Computed values

Crystal	Space group	System	Functional	Remark	net cell magnetic moment change ΔM for one added Cl atom [μB]
tetragonal Zr$_2$Ba$_3$O$_7$	I4/mmm, No. 139	Cl$_{\mathrm{i}}$	r2SCAN	-	1
Sc3ZrN3	I-43m	interstitial Cl	r2SCAN	-	0.00
orthorhombic IrGe	Pnma, No. 62	Cl$_{\mathrm{i}}$	r2SCAN	-	0.00
rhombohedral CdMgO$_2$	R$\bar{3}$m, No. 166	Cl$_{\mathrm{i}}$	r2SCAN	-	1
alpha-divanadium carbide	-	Cl$_{\mathrm{i}}$	r2SCAN	-	0.00
rhombohedral ZrHfN$_2$	R$\bar{3}$m, No. 166	Cl$_{\mathrm{i}}$	r2SCAN	-	0.00
rhombohedral MoHf$_3$C$_4$	R$\bar{3}$m, No. 166	Cl$_{\mathrm{i}}$	r2SCAN	-	0.00
monoclinic TiZr$_2$C$_2$	C2/m, No. 12	Cl$_{\mathrm{i}}$	r2SCAN	-	0.00
triclinic Ni$_4$CuLa$_5$Sr$_5$O$_{20}$	P1, No. 1	Cl$_{\mathrm{i}}$	r2SCAN	-	1
orthorhombic Hf$_3$GeN	Cmcm, No. 63	Cl$_{\mathrm{i}}$	r2SCAN	-	0.00
hexagonal Al$_3$Ni$_2$Er	P6/mmm, No. 191	Cl$_{\mathrm{i}}$	r2SCAN	4f moments left out	0.00
monoclinic Ni$_5$B$_2$	C2/c, No. 15	Cl$_{\mathrm{i}}$	r2SCAN	-	0.00